| Crystal | Symmetry | Functional | Result |
|---|---|---|---|
| Pd$_2$Ni$_9$B$_{10}$ | #12 | DFT (r2SCAN) | average volume per atom 8.6 Å³ per atom |
| BaLa3Cu4O12 | Im-3 | DFT (r2SCAN) | first-step weight loss due to O$_2$ release 0.8 % |